Computed values

r2SCAN+rVV10 predicts that Ca2InBiAs [P21/m] has a mean interband ε″ (800–2500 nm) of 19.
r²SCAN predicts that Ca3Sn [P6_3/m] has a mean interband ε″ (800–2500 nm) of 13.